GaAl2P3 [Cc], +2% uniaxial strain along [100], other dimensions held by HSE06 -> calculated smallest direct gap 2.699 eV, hole mass (harmonic mean over directions) 0.310 m_e, energy relative to the unstrained cell 4.142 meV/atom, uniaxial stress, positive in tension 3.329 GPa
AlAsSSe3 [P1], +1.6% uniaxial deformation along [010], cell otherwise fixed by OFR2 -> calculated smallest direct gap 1.121 eV